Simulation summary

crystal, symmetry, method, avg. m_h* [m₀]
tetragonal Bi₂IrCoZr₂, P-4m2, "r2SCAN+rVV10, averaged at 300 K", 0.75
AlSnSbO6, P312, "r2SCAN, averaged at 300 K", 4.03